{"compound": "thermal ALD of rhodium on Rh(100) from (acetylacetonato)(1,5-cyclooctadiene)rhodium and HCOOH", "system": "doses: 10 Pa for 2 s then 100 Pa for 10 s, with 5 s purges, acac: acetylacetonate, cod: 1,5-cyclooctadiene", "method": "a mean-field microkinetic model on optB88-vdW//rev-vdW-DF2 (worse than guessing on published processes)", "remark": "this model missed its lab check; the model has no sink for the precursor's carbon, so any that stays limits growth; self-limited growth", "net Rh growth per cycle (400 °C) [atoms/nm²]": 1.3}